Crystal; Case; Functional; Remark; Result
MeCHO adsorbed on Ru(0001), with a full layer of H in fcc hollows; coverage 0.99 per nm², intact; rev-vdW-DF2; "not checked against measurements; at best metastable, as a reacted form is lower in r2SCAN+rVV10"; adsorption energy (negative if bound) -0.25 eV
amorphous oxide with a metal composition of In:Ga:Zn = 2:2:1; "O atom (of a hydroxyl; neighbours In at 2.08 Å (which has 5 O), In at 2.13 Å (6 O); H at 0.991 Å; 0.99 Å from the defect) at interstitial H (charge -1; as a hydroxyl; nearest metals Ga at 2.4 Å, In at 2.6 Å, In at 2.6 Å, In at 2.6 Å and In at 2.9 Å)"; HSE06 ΔSCF on r²SCAN geometries; "a learned potential made the glass; it may ionize in a larger cell; metals trap two of the electrons, and in HSE06 such forms are almost never as stable as charge +1; without the cell's charged background, about 0.2 eV higher per unit of positive charge"; O 1s core-level binding energy shift relative to the O average in the defect-free film 0.46 eV